SevenNet-0 (machine-learned potential) predicts that sulfurous anhydride in #225 (remark: doubtful: it includes the strain energy of another functional's geometry) has an energy relative to the Aea2 structure of 1776 meV/atom.
When unstrained Al2Te3 (hexagonal, P63mc) is measured, the band gap is 2.3 eV. HSE06 gives dialuminum tritelluride in #44 (in the Ga2Te3 lattice) a calculated band gap of 1.74 eV.
PBEsol predicts that Ti6NiBi2 in P-62m has an elastic constant C33 of 158.2 GPa, an elastic constant C44 of 74.94 GPa, a Poisson's ratio (Hill average) of 0.284, a longitudinal speed of sound in a polycrystal of 4.981 km/s, a transverse speed of sound in a polycrystal of 2.737 km/s and an elastic Debye temperature of 347.7 K.
r2SCAN gives Y5Cu4Al in P4/mmm a bulk modulus of 72 GPa.